[r²SCAN] HfTaNb₄N₆ [No. 187], Bi incorporated on the Nb sublattice (site 1 of 2), 25% Bi: density of states within about 0.4 eV of the Fermi level = 0.255 states/eV per atom
[vdW-DF2] La₂Rh₃PtP₄ [No. 21]: density of states within about 0.4 eV of the Fermi level = 0.553 states/eV per atom
[r²SCAN] YCu₂Zn₃ [No. 191], Au incorporated on the Cu sublattice, 1 in 12: density of states within about 0.4 eV of the Fermi level = 0.433 states/eV per atom
[r²SCAN] MgYSn₂ [No. 139], neutral Sn self-interstitial, 36-atom cell: density of states within about 0.4 eV of the Fermi level = 0.432 states/eV per atom